Calculated properties

Ta (space group I4/mmm, #139) was studied in DFT-PBE, where its average DOS within approximately ±0.4 eV of the Fermi level equals 1.184 states/eV per atom.
Within DFT-r2SCAN, GeSi₇C₇Sn (space group P3m1, #156) (+1% strain along [0001], no Poisson relaxation) is found to have an average DOS within approximately ±0.4 eV of the Fermi level of 0.129 states/eV per atom.
Within DFT-r2SCAN, MnFePtNi₉ (space group P4mm, #99) is found to have an average DOS within approximately ±0.4 eV of the Fermi level of 0.810 states/eV per atom, a degree of spin polarisation around E_F of -57.73 % and a largest on-site spin moment of 3.606 Bohr magnetons.
Within DFT-PBEsol, Ti₂FeSeS₂ (space group C2, #5) is found to have an average DOS within approximately ±0.4 eV of the Fermi level of 0.720 states/eV per atom and a largest on-site spin moment of 2.378 Bohr magnetons.
Mg₂Mn₃AlSe₈ (space group R3̄m, #166) was studied in DFT-PBEsol, where its average DOS within approximately ±0.4 eV of the Fermi level equals 0.401 states/eV per atom, its degree of spin polarisation around E_F equals 49.33 % and its largest on-site spin moment equals 3.704 Bohr magnetons.
Within r2SCAN+rVV10, WSnS4 (space group Pmma) (-0.5% uniaxial strain along [010]) (remark: doubtful: it relaxed to a cell whose proportions differ from the given one's by over 8%) is found to have an average DOS within approximately ±0.4 eV of the Fermi level of 0.290 states/eV per atom, a strain energy E_s of 0.307 meV atom⁻¹ and a σ_uniaxial (tensile > 0) of -0.730 GPa.
Within DFT-PBE, Sb3Te4 (space group P63/m) (remark: doubtful) is found to have an average DOS within approximately ±0.4 eV of the Fermi level of 0.443 states/eV per atom.
TiNb₄VN₆ (space group Pmm2, #25) was studied in BLYP, where its average DOS within approximately ±0.4 eV of the Fermi level equals 0.548 states/eV per atom.